Calculated properties

1. La2Ce2O7 (space group Fd-3m): DFT (r2SCAN) average volume per atom 15.9 A^3/atom
2. CaRh2O4 (space group Pnma): r2SCAN's bands fitted to HSE06's (with spin-orbit coupling) input bandgap (HSE06+SOC) 2.76 eV
3. Na2Te4O9 (space group P-1): DFT (r2SCAN) shear modulus of elasticity 18 GPa, tensile modulus 44 GPa
4. hexagonal Sn6Fe3Mn3Er (space group P6mm, hexagonal): DFT (r2SCAN) (remark: 4f moments left out) maximum magnetic moment on an individual atom 3.54 μ_B, magnetization 0.00 T, spin polarization ratio at the Fermi energy (absolute value) 0.00 %, energy gain of the FM state over the most stable alternative spin configuration -23 meV per magnetic atom
5. tetragonal ZnRh6Zr (space group P4/mmm, tetragonal): DFT (r2SCAN) bulk modulus B0 229 GPa
6. trigonal Hf2ScN3 (space group P-3m1, trigonal): DFT (r2SCAN) frequency shift per unit pressure of the highest Gamma-point phonon 3.67 cm⁻¹ per GPa, Grüneisen parameter γ of the highest Γ-point mode 1.74, pressure derivative of the highest Raman-active phonon frequency 3.67 cm⁻¹ per GPa, minimum Grüneisen parameter of zone-center modes above 50 cm⁻¹ 1.53, bulk modulus under hydrostatic pressure 255 GPa
7. orthorhombic GeO (space group P2_12_12_1, orthorhombic): r2SCANh static dielectric constant κ 12.8
8. Sc2TiN3 (space group I4/mmm): r2SCAN with the coupling to phonons electronic heat capacity coefficient γel (r2SCAN functional) 4.55 mJ/(mol K²)
9. tetragonal Bi2Sr4O (space group I4mm, tetragonal): strained cells' stresses (r2SCAN+rVV10) longitudinal modulus used as AMSET input 75 GPa
10. orthorhombic ScCuSrTe3 (space group Cmcm, orthorhombic): DFT (r2SCAN) r2SCAN high-frequency relative permittivity 9.69
11. 1T-PdS2: optB86b-vdW net spin moment 0.00 μB per atom
12. double perovskite BiLuSr2O6: hybrid DFT (HSE06) aa component of the lattice thermal conductivity tensor at 300 K (phonon Boltzmann equation, DFT-HSE06) 3.82 W m-1 K-1, lattice contribution to the thermal conductivity along b at 300 K (Boltzmann transport, HSE06 hybrid functional) 3.69 W m-1 K-1, lattice thermal cond. κ_latt ∥ c (T = 300 K, HSE06, Boltzmann eq.) 3.74 W m-1 K-1, MFP below which phonons contribute 50% of κ_lat at 300 K (HSE06, BTE) 38.5 nm, isotopically pure mean κL at 300 K (HSE06, BTE) 3.82 W m-1 K-1, HSE06-BTE ratio of four-phonon to total scattering for heat-conducting modes at T = 300 K 9.5 %